Computed values

HfCp(NMe2)3 adsorbed on fluorinated bixbyite In2O3(111), with 3.4 bridging F per nm², molecular adsorption, coverage 0.56 nm⁻² | r2SCAN+rVV10 (remark: a bond of the surface opens) | shortest N_ads–In_surf bond distance 2.35 Å | shortest Hf_ads–F_surf bond distance 2.10 Å | largest adsorption-induced change in Hf-N bond length 0.248 Å | largest adsorption-induced change in Hf-C bond length -0.073 Å | largest adsorption-induced change in C-N bond length 0.042 Å